Computed values

Ru(0001), with a quarter layer of O in hcp hollows (2×2), surface Ru atom (bonded to 2 H and 9 Ru; 1.2 Å below the adsorbate-free surface's top heavy atom) beside the adsorbed product of the step H2 → H* + H* (H2 dissociates at a bond to H), coverage 0.99 per nm² by r2SCAN on r2SCAN+rVV10 geometries (remark: the product may have lower forms) => net Bader charge of the ruthenium atom in the ground state 0.10 e, Bader charge on Ru in the core-hole state, including the charge of the hole -0.22 e